DFT results

Q: What does DD-RSH-CAM give for Rb2AcBiS4 (P2/m)?
A: The calculated E$_{gap}$ is 3.10 eV.

Task: estimate the r2SCAN+D3(BJ) result for InAlSb$_{2}$ (P-4m2) (-1% isotropic strain within the (001) plane).
Answer: calculated E$_{gap}$ 0.96 eV

Task: estimate the HSE12s result for Sc$_{6}$CuAuIn$_{4}$ (I4/mmm) (+3% isotropic strain within the (001) plane).
Answer: calculated E$_{gap}$ 0.00 eV

Q: What does GGA-PBEsol give for LuNi4Au (F-43m) (on the lattice of HfNi4Au)?
A: The calculated E$_{gap}$ is 0.00 eV.

Q: What does evGW0@r2SCAN give for HfSnS$_{4}$ (P3m1) (-1.5% isotropic strain within the (0001) plane)?
A: The calculated E$_{gap}$ is 2.22 eV.

Task: estimate the r2SCAN meta-GGA result for Sc$_{4}$TiVPd$_{6}$ (C2/m) (remark: doubtful).
Answer: calculated E$_{gap}$ 0.00 eV

Q: What does r2SCANh give for Ca$_{2}$SSe (R-3m) (-1.5% isotropic strain within the (0001) plane)?
A: The calculated E$_{gap}$ is 3.06 eV.

Q: What does HLE17 give for Ge$_{3}$SeTe$_{2}$ (P3m1)?
A: The calculated E$_{gap}$ is 0.91 eV.

Task: estimate the DD-r2SCANH result for PbCl$_{4}$ (C2/c) (at p = 1.5 GPa).
Answer: calculated E$_{gap}$ 3.73 eV

Q: What does HSE06 hybrid DFT give for CaO$_{2}$ (Pa-3)?
A: The calculated E$_{gap}$ is 5.80 eV.

Q: What does r2SCAN meta-GGA give for Cd$_{4}$STe$_{3}$ (R3m)?
A: The calculated E$_{gap}$ is 0.67 eV.

Task: estimate the HSE06 hybrid DFT result for GaScSe2O6F2 (Pm, no. 6).
Answer: calculated E$_{gap}$ 4.68 eV